First-principles data

- amorphous SiO2 with 4.1 OH per nm², full inhibitor layer of (dimethylamino)dimethyl(octyl)silane (bound by SiMe2(nOct)(NMe2) + H* → SiC10H23* + C2H7N), 1.45 nm² cell, 2.8 molecules per nm²: rev-vdW-DF2//r2SCAN+rVV10 (remark: r2SCAN+rVV10 missed its lab check on layers' densities and losses; one patch of a glass that a learned potential made; the slab has a lower form) mean reaction energy, ΔE_rxn, per molecule -1.15 eV, reaction energy of re-inserting the least stable molecule into the layer -1.30 eV
- α-AlF3(01-12) with one added AlF3 unit, reaction Al(CH3)* + F* + Al(CH3)3(g) → Al(CH3)2* + AlF(CH3)2(g) at the added Al atom (originally bonded to 5 F), 1.92 nm² cell: RPBE//r2SCAN+rVV10 (remark: not checked against measurements) reaction energy of the ligand's uptake -0.06 eV
- reaction CoFCl(g) + e⁻ → CoCl⁺(g) + F⁻(g) + e⁻: ωB97M-V//ωB97X-D3(BJ) (remark: not checked against measurements) thermochemical threshold Eth(0 K) 10.37 eV
- thermal ALD of Rh on Rh(111) using sequential exposures to Rh(acac)(CO)2, O3 and H2, doses: 10 Pa for 2 s then 100 Pa for 10 s then 100 Pa for 10 s, with 5 s purges, acac: acetylacetonate: a mean-field microkinetic model on optB88-vdW//rev-vdW-DF2 (worse than guessing on published processes) (remark: this model missed its lab check; the model has no sink for the precursor's carbon, so any that stays limits growth; self-limited growth) net Rh deposition per ALD cycle at 100 °C 1.9 atoms/nm², net Rh deposition per ALD cycle at 200 °C 5.2 atoms/nm²
- bare, unpassivated NiSi(010) (space group No. 62, Pnma setting, b shortest), surface Ni atom (bonded to 4 Si, and to Br of the adsorbate; 0.2 Å above the adsorbate-free surface's top heavy atom) beside intact adsorbed HBr, adsorbed at a surface density of 0.89 × 10¹⁴ per cm²: r2SCAN+rVV10 (remark: the thin slab distorts; the surface is metastable, as it has a lower form; at best metastable, as a reacted form is lower) length of the shortest nickel–silicon bond 2.23 Å, maximum bond distance r_max(Ni–Si) 2.36 Å, surface–adsorbate Ni–Br bond length 2.58 Å
- one H sitting in an O vacancy of amorphous Ga-Zn oxide having Ga:Zn = 1:5, 4-Zn environment, 5-site mean: DFT-HSE06 (remark: a learned potential made the glass; not checked against measurements) reaction energy per H atom for vacancy filling by H2 gas (negative if favourable), vacancy charge 0 empty and +1 filled, EF at the conduction band minimum -0.14 eV, reaction energy per H atom for vacancy filling by H2 gas (negative if favourable), vacancy charge +2 empty and +1 filled, EF at the conduction band minimum -1.15 eV
- free pair of neutral technetium and rhodium atoms, lowest potential curve found, separated-atom asymptote set to zero: scalar-relativistic PBE0 (remark: not checked against measurements) interaction energy at a separation of 0.7 Å 929.7 eV, interaction energy at a separation of 0.8 Å 537.8 eV, interaction energy at a separation of 0.9 Å 312.8 eV, interaction energy at a separation of 1 Å 185.4 eV, interaction energy at a separation of 1.1 Å 110.9 eV, interaction energy at a separation of 1.2 Å 65.71 eV
- amorphous InGaZnO_x (In/Ga/Zn molar ratio 2/1/1), O atom (bonded to 2 In and 1 Zn; 3.95 Å from the defect) at interstitial H (charge -1; as H on metal; nearest metals Ga at 1.5 Å, In at 2.3 Å, In at 2.9 Å, In at 3.1 Å and In at 3.3 Å): LAK on r2SCAN geometries (remark: such values missed their lab check; a learned potential made the glass; usually not the lowest form at this charge; includes a lasting rearrangement of the glass) ¹⁷O C_Q -2.29 MHz
- free pair of neutral fluorine and barium atoms, most stable electronic state found within the spin-unrestricted approach: scalar-relativistic r2SCAN expectation value of the total spin-squared operator S² at r = 1.1 Å 0.75, expectation value of the total spin-squared operator S² at r = 1.2 Å 0.75, expectation value of the total spin-squared operator S² at r = 1.3 Å 0.75, expectation value of the total spin-squared operator S² at r = 1.4 Å 0.75, expectation value of the total spin-squared operator S² at r = 1.5 Å 0.75, expectation value of the total spin-squared operator S² at r = 1.6 Å 0.75
- MgCp2 adsorbed on chlorinated monoclinic HfO2(-111), with 2.3 terminal Cl and 6.9 bridging Cl per nm², coverage 0.76 per nm², intact: r2SCAN+rVV10 adsorption-induced deformation energy of the surface 0.01 eV, molecular deformation energy on adsorption 0.00 eV, adsorbate-slab interaction energy, excluding deformation energies -0.53 eV, non-local van der Waals contribution to the adsorption energy -0.34 eV
- HfZrO4 (space group Pc), Co on Hf's site, net spin 5 μB at charge 0 and 4 μB at charge -1: DFT-r2SCAN (remark: the same atoms are lower as another defect; the spin is unsure; the host also self-traps holes; such barriers missed their lab check, and real ones can be far lower) classical barrier for hole capture at charge state -1 (configuration-coordinate diagram) 0.00 eV, activation barrier for capture of a hole at charge -1, Marcus model 0.00 eV
- NiPdP (space group P-62m), r2SCAN structure: DFT-r2SCAN ballistic-limit conductance per cross-sectional area, current crossing the (0001) plane 0.644 ×10¹⁵ S/m², ballistic-limit conductance per cross-sectional area, current crossing the (10-10) plane 0.590 ×10¹⁵ S/m², ballistic-limit conductance per cross-sectional area, current crossing the (11-20) plane 0.609 ×10¹⁵ S/m², ballistic-limit conductance per cross-sectional area, current crossing the (10-11) plane 0.615 ×10¹⁵ S/m²
- reduced-density amorphous InGaZnO4 (ρ = 5.53 g cm⁻³), H atom (neighbours In at 1.81 Å (which has 4 O), In at 2.06 Å (5 O); nearest O at 2.66 and 2.74 Å) at interstitial H (charge -1; as H on metal; nearest metals In at 1.8 Å, In at 2.1 Å, Zn at 2.9 Å, In at 3.4 Å and In at 3.5 Å): LAK on r2SCAN geometries (remark: such values missed their lab check, which had only other elements; a learned potential made the glass; usually not the lowest form at this charge) NQCC C_Q for ²H 0.064 MHz, quadrupole asymmetry parameter η 0.25
- amorphous Ta2O5 with 4.7 OH per 100 Å² of surface, reaction C4H9S* → C4H8 + S* + H* at a full inhibitor layer of butanethiol (bound by BuSH + OH* → C4H9S* + H2O; 3.1 per nm²), surface cell area 1.27 nm²: transition-state theory on r2SCAN+rVV10 (remark: this method missed its lab check on layers' densities and losses; one patch of a glass that a learned potential made; the slab has a lower form) log10 of the net rate per site in s⁻¹ at 150 °C, for this reaction in the absence of competing ones -8.2, log10 of the net rate per site in s⁻¹ at 250 °C, for this reaction in the absence of competing ones -4.2, log10 of the net rate per site in s⁻¹ at 350 °C, for this reaction in the absence of competing ones -1.4, log10 of the net rate per site in s⁻¹ at 450 °C, for this reaction in the absence of competing ones 0.6
- free pair of neutral hydrogen and iron atoms, lowest electronic state obtained, classical binary collision, repulsive part of the potential only, energy in the centre-of-mass frame: scalar-relativistic r2SCAN (remark: not checked against measurements) σm at 100 eV 0.746 Å², σm at 300 eV 0.348 Å², σm at 1000 eV 0.121 Å², σm at 3000 eV 0.0347 Å²
- [Ti(HPO4)(OH)3(H2O)2]⁻(aq), octahedral, singlet, ligand bound by 1 phosphoryl O, protonated at phosphoryl O; ligand, in any protonation state: phosphate: B3LYP-D4/C-PCM with 12 explicit outer waters average bond distance between Ti and the phosphoryl O of the ligand 1.942 Å, mean bond length ⟨Ti–OH⟩ 1.857 Å, mean titanium–oxygen distance for inner-sphere water ligands 2.269 Å, number of H-bonds donated by the solute to the outer waters 5, hydrogen-bond number NHB (donor: outer waters, acceptor: solute) 9